Simulation summary

Within MS-B86bl, rhombohedral potassium hexafluoroantimonate(V) [R-3] is found to have an average volume per atom of 18.4 Å³ per atom. Within PBEsol, FrCu3S2 [P-3m1] is found to have a hole effective mass (harmonic mean over directions) of 0.636 m0, an isotropic shear modulus μ (Hill approximation) of 9.44 GPa, an E_VRH of 24.35 GPa, a single-crystal elastic constant C11 of 37.64 GPa and a single-crystal elastic constant C12 of 12.29 GPa. Within r2SCAN, WAg5 [R32] is found to have a D_calc of 11.88 g/cm3, a mean NN distance of 2.836 Å, an a of 4.920 Å, a c lattice constant of 14.47 Å and a mean distance d_avg of the 12 nearest atoms from the Ag site of 2.879 Å. Within TPSS, tetragonal NiPtIr₂ [I-4m2] ((001) plane strained biaxially by +0.75%) is found to have a calculated electronic band gap of 0.00 eV. tetragonal Fr₂PI₅ [I4mm] was studied in BEEF-vdW, where its hole effective mass (harmonic mean over directions) equals 2.231 m0 and its highest Γ-point phonon frequency of the simulation cell equals 304.4 cm^-1. tetragonal SnNbHf [I4/mmm] was studied in HSE06, where its average volume per atom equals 20.7 Å³ per atom. CaNbO3 [I4/mcm] was studied in r2SCAN, where its D_calc equals 4.862 g/cm3, its mean NN distance equals 2.112 Å, its a equals 5.536 Å, its c lattice constant equals 8.066 Å and its mean distance d_avg of the 12 nearest atoms from the Ca site equals 2.812 Å. Within PBEsol, ZrScRh10 [C2/m] (-0.75% uniaxial strain along [100]) is found to have an average volume per atom of 14.3 Å³ per atom. Within r2SCAN, trigonal SnGeSi₄ [P3m1] (remark: without LO-TO splitting) is found to have an ω_max(Γ) of 480 cm^-1. MgHg3S4 [P3m1] was studied in MACE-MPA-0 (machine-learned potential), where its lowest zone-centre optic mode frequency (negative when imaginary) equals 22.16 cm^-1. Au2AgGa [I4/mmm] (on the lattice of Pt2AgGa) was studied in PBEsol (remark: doubtful), where its average Fermi velocity equals 11.51 10⁵ m/s. Within PBEsol, triclinic NaTe [P-1] is found to have an average volume per atom of 34.5 Å³ per atom.